PBE0-D3(BJ) on r2SCAN+rVV10 geometries gives the reaction Si-CH3 + HBr → Si-Br + CH4 of one molecule with one Si-CH3 bond in porous methylated silica glass (SiCOH) containing two CH3 groups per three Si (modeled by Si27C18O45H54) (one site picked for a low-lying TS, d(Si–C) = 1.84 Å, attacked Si bound to 3 O + 1 C, leaving C to 3 H + 1 Si, ∠Si–C–X = 111°, 111°, 111°) (remark: not checked against measurements; the glass is a bond-switching model) an energy of the molecule beside the bond before it reacts (relative to the free gas and the empty glass) of -0.44 eV. rev-vdW-DF2 on r2SCAN+rVV10 geometries predicts that the reaction Ge-Se + HF → Ge-F + H-Se of one molecule with one Ge-Se bond in amorphous GeSe2 (at one 2.56 Å bond picked for a low transition state, with the attacked Ge bonded to 2 Se, and the leaving Se to 2 Ge at an angle of 111° to the bond) (remark: not checked against measurements; a learned potential made the glass) has an energy of the molecule beside the bond before it reacts (relative to the free gas and the empty glass) of -0.08 eV. rev-vdW-DF2 on r2SCAN+rVV10 geometries predicts that the reaction Si-N + HCl → Si-Cl + H-N of one molecule with one Si-N bond in a-SiCN:H (21 at.% H, Si46N32C26H28) (at one 1.71 Å bond picked for a low transition state and as typical, with the attacked Si bonded to 1 H and 3 N, and the leaving N to 1 H and 2 Si at angles of 92° and 131° to the bond) (remark: not checked against measurements; the glass is a bond-switching model; this glass's gap and easiest reactions may be those of defects) has an energy of the molecule beside the bond before it reacts (relative to the free gas and the empty glass) of -0.59 eV. PBE0-D3(BJ) on r2SCAN+rVV10 geometries gives the reaction Si-C + H2S → Si-SH + H-C of one molecule with one Si-C bond in amorphous hydrogenated silicon carbide (a-SiC:H) containing 42 at.% hydrogen (Si40C44H60 model) (one scissile bond of 1.9 Å picked for a low-energy TS, attacked Si centre bearing 4 C, departing C bearing 4 Si at 86°, 121° and 122° to the scissile bond) (remark: not checked against measurements; the glass is a bond-switching model) an energy of the molecule beside the bond before it reacts (relative to the free gas and the empty glass) of 0.16 eV. PBE0-D3(BJ) on r2SCAN+rVV10 geometries predicts that the reaction Ge-Ge + HCl → Ge-Cl + H-Ge of one molecule with one Ge-Ge bond in GeSe in non-crystalline form (one bond, 2.6 Å, low-TS site, attacked Ge: 3 Se, 1 Ge, leaving Ge: 2 Se, 1 Ge, at 92° and 93° to the bond) (remark: not checked against measurements; a learned potential made the glass) has an energy of the molecule beside the bond before it reacts (relative to the free gas and the empty glass) of -0.06 eV. r2SCAN+rVV10 gives the reaction Si-O + NH3 → Si-NH2 + H-O of one molecule with one Si-O bond in TiSi2O6 in non-crystalline form (one bond selected for low product energy, r = 1.61 Å, CN(attacked Si) = 4 O, CN(leaving O) = 1 Si + 1 Ti, angle at the leaving atom 159°) (remark: not checked against measurements; a learned potential made the glass; other bonds change too; the search is unsure in glasses with a metal; includes a lasting rearrangement of the glass) an energy of the molecule beside the bond before it reacts (relative to the free gas and the empty glass) of -0.66 eV. PBE0-D3(BJ) on r2SCAN+rVV10 geometries predicts that the reaction Si-N + CH3OH → Si-OCH3 + H-N of one molecule with one Si-N bond in Si2N2O in non-crystalline form (for one representative 1.72 Å Si–N bond, attacked Si coordinated by 4 N, leaving N by 3 Si, at 118° and 128° to the breaking bond) (remark: not checked against measurements; a learned potential made the glass) has an energy of the molecule beside the bond before it reacts (relative to the free gas and the empty glass) of 2.48 eV. r2SCAN+rVV10 predicts that the reaction Si-Si + HCl → Si-Cl + H-Si of one molecule with one Si-Si bond in x = 1.75 composition of a-SiOₓ modeled by Si40O70 (single site chosen for a low-energy TS: bond length 2.35 Å, Si under attack bound to 3 O and 1 Si, departing Si bound to 3 O and 1 Si with angles of 105°, 112° and 116° to that bond) (remark: not checked against measurements; the glass is a bond-switching model) has an energy of the molecule beside the bond before it reacts (relative to the free gas and the empty glass) of -0.49 eV. r2SCAN on r2SCAN+rVV10 geometries gives the reaction Si-Si + H2S → Si-SH + H-Si of one molecule with one Si-Si bond in amorphous H12Si108 (a-Si:H, 10 at.% H) (at one 2.35 Å bond selected for its low-energy transition state, attacked Si coordinated to 4 Si, leaving Si to 4 Si at 99°, 104° and 119° to that bond) (remark: not checked against measurements; a learned potential made the glass; some cells of the glass have a lower form) an energy of the molecule beside the bond before it reacts (relative to the free gas and the empty glass) of 0.02 eV. PBE0-D3(BJ) on r2SCAN+rVV10 geometries predicts that the reaction B-O + HBr → B-Br + H-O of one molecule with one B-O bond in borophosphosilicate glass with a 3:2:14 molar ratio of boron to phosphorus to silicon (model composition Si28B6P4O75) (one typical site, d(B–O) = 1.36 Å, ∠B–O–Si = 137°, attacked B coordination 3 O, leaving O coordination 1 B + 1 Si) (remark: not checked against measurements; the glass is a bond-switching model) has an energy of the molecule beside the bond before it reacts (relative to the free gas and the empty glass) of 0.15 eV. r2SCAN on r2SCAN+rVV10 geometries predicts that the reaction Si-O + H2 → Si-H + H-O of one molecule with one Si-O bond in amorphous La2Si2O7 (at one 1.61 Å bond picked as typical, with the attacked Si bonded to 4 O, and the leaving O to 1 Si and 2 La at angles of 95° and 139° to the bond) (remark: not checked against measurements; a learned potential made the glass; the search is unsure in glasses with a metal) has an energy of the molecule beside the bond before it reacts (relative to the free gas and the empty glass) of 0.41 eV. PBE0-D3(BJ) on r2SCAN+rVV10 geometries predicts that the reaction Si-O + NH3 → Si-NH2 + H-O of one molecule with one Si-O bond in ZrSiO4 in non-crystalline form (local environment of one typical 1.64 Å bond: 4 O around the attacked Si, 1 Si and 2 Zr around the leaving O, whose remaining bonds make 113° and 132° with that bond) (remark: not checked against measurements; a learned potential made the glass; other bonds change too; the search is unsure in glasses with a metal) has an energy of the molecule beside the bond before it reacts (relative to the free gas and the empty glass) of -1.23 eV. r2SCAN+rVV10 predicts that the reaction Si-O + H2 → Si-H + H-O of one molecule with one Si-O bond in densified amorphous SiO2 (at one 1.61 Å bond picked as typical, with the attacked Si bonded to 4 O, and the leaving O to 2 Si at an angle of 142° to the bond) (remark: not checked against measurements; the glass is a bond-switching model) has an energy of the molecule beside the bond before it reacts (relative to the free gas and the empty glass) of 0.04 eV. PBE0-D3(BJ) on r2SCAN+rVV10 geometries predicts that the reaction Ga-O + H2S → Ga-SH + H-O of one molecule with one Ga-O bond in Ga2O3 in non-crystalline form (for one representative 2.01 Å Ga–O bond, attacked Ga coordinated by 6 O, leaving O by 3 Ga, at 107° and 131° to the breaking bond) (remark: not checked against measurements; a learned potential made the glass; other bonds change too; the search is unsure in glasses with a metal) has an energy of the molecule beside the bond before it reacts (relative to the free gas and the empty glass) of 2.51 eV. rev-vdW-DF2 on r2SCAN+rVV10 geometries gives the reaction Nb-O + NH3 → Nb-NH2 + H-O of one molecule with one Nb-O bond in Nb2O5 in non-crystalline form (representative scissile bond of 2 Å, attacked Nb center 6-fold coordinated by O, departing O 2-fold by Nb with a bond angle of 148°) (remark: not checked against measurements; a learned potential made the glass; other bonds change too; the search is unsure in glasses with a metal) an energy of the molecule beside the bond before it reacts (relative to the free gas and the empty glass) of -0.81 eV. r2SCAN on r2SCAN+rVV10 geometries gives the reaction Mg-O + H2 → Mg-H + H-O of one molecule with one Mg-O bond in MgSiO3 in non-crystalline form (at one representative 2.03 Å Mg–O bond, attacked Mg coordinated by 5 O, leaving O by 1 Si and 2 Mg at 121° and 124° to that bond) (remark: not checked against measurements; a learned potential made the glass; the search is unsure in glasses with a metal) an energy of the molecule beside the bond before it reacts (relative to the free gas and the empty glass) of 0.42 eV. rev-vdW-DF2 on r2SCAN+rVV10 geometries predicts that the reaction Zn-O + H2 → Zn-H + H-O of one molecule with one Zn-O bond in amorphous ZnSnO3 (at one 2.06 Å bond picked as typical, with the attacked Zn bonded to 5 O, and the leaving O to 2 Sn and 2 Zn at angles of 104°, 109° and 110° to the bond) (remark: not checked against measurements; a learned potential made the glass; the search is unsure in glasses with a metal) has an energy of the molecule beside the bond before it reacts (relative to the free gas and the empty glass) of 0.90 eV. PBE0-D3(BJ) on r2SCAN+rVV10 geometries predicts that the reaction Si-C + CH3OH → Si-OCH3 + H-C of one molecule with one Si-C bond in amorphous SiBCN containing 8 atomic percent hydrogen (modeled as Si28B24N54C8H10) (for one representative 1.9 Å Si–C bond, attacked Si coordinated by 3 N and 1 C, leaving C by 2 B and 2 Si, at 99°, 107° and 119° to the breaking bond) (remark: not checked against measurements; the glass is a bond-switching model; other bonds change too; this glass's gap and easiest reactions may be those of defects) has an energy of the molecule beside the bond before it reacts (relative to the free gas and the empty glass) of -1.15 eV. rev-vdW-DF2 on r2SCAN+rVV10 geometries gives the reaction Ge-S + NH3 → Ge-NH2 + H-S of one molecule with one Ge-S bond in amorphous GeS2 (at one 2.22 Å bond picked as typical, with the attacked Ge bonded to 4 S, and the leaving S to 2 Ge at an angle of 100° to the bond) (remark: not checked against measurements; a learned potential made the glass; other bonds change too) an energy of the molecule beside the bond before it reacts (relative to the free gas and the empty glass) of -0.02 eV. r2SCAN+rVV10 gives the reaction Al-O + H2 → Al-H + H-O of one molecule with one Al-O bond in Zr2Al2O7 in non-crystalline form (attack on Al with 5 O ligands, at one bond of length 1.81 Å selected for a low TS, leaving O attached to 1 Al and 2 Zr at 101° and 125° relative to the bond) (remark: not checked against measurements; a learned potential made the glass; the search is unsure in glasses with a metal) an energy of the molecule beside the bond before it reacts (relative to the free gas and the empty glass) of 0.58 eV. r2SCAN+rVV10 predicts that the reaction W-O + HF → W-F + H-O of one molecule with one W-O bond in amorphous WO3 (at one 1.71 Å bond picked for a low transition state, with the attacked W bonded to 5 O, and the leaving O to 1 W) (remark: not checked against measurements; a learned potential made the glass; its cells are open ones, with large voids; the search is unsure in glasses with a metal) has an energy of the molecule beside the bond before it reacts (relative to the free gas and the empty glass) of -0.56 eV. r2SCAN on r2SCAN+rVV10 geometries gives the reaction Al-O + NH3 → Al-NH2 + H-O of one molecule with one Al-O bond in Al2SiO5 in non-crystalline form (one site chosen for a low-lying TS, d(Al–O) = 1.7 Å, ∠Al–O–Al = 126°, 4 O on the attacked Al, 2 Al on the leaving O) (remark: not checked against measurements; a learned potential made the glass; other bonds change too; the search is unsure in glasses with a metal) an energy of the molecule beside the bond before it reacts (relative to the free gas and the empty glass) of -0.63 eV. r2SCAN+rVV10 gives the reaction Si-OH + HBr → Si-Br + H2O of one molecule with one Si-OH bond in a-SiO2 (1 OH per 6 Si, Si36O75H6 supercell) (for cleavage of one 1.62 Å bond chosen for its low final-state energy, with attack on Si bound to 4 O and the leaving-group O joining 1 H and 1 Si at 118°) (remark: not checked against measurements; the glass is a bond-switching model) an energy of the molecule beside the bond before it reacts (relative to the free gas and the empty glass) of -0.56 eV. rev-vdW-DF2 on r2SCAN+rVV10 geometries predicts that the reaction Si-C + H2S → Si-SH + H-C of one molecule with one Si-C bond in amorphous SiOCN containing 11 atomic percent hydrogen (modeled as Si40O40N18C10H14) (site picked for a low transition state and a low product: 1.98 Å bond, attacked Si coordinated by 2 O, 1 N and 1 C, leaving C coordinated by 2 H and 2 Si at 97°, 109°, 140° to the bond) (remark: not checked against measurements; the glass is a bond-switching model; includes a lasting rearrangement of the glass) has an energy of the molecule beside the bond before it reacts (relative to the free gas and the empty glass) of 0.25 eV.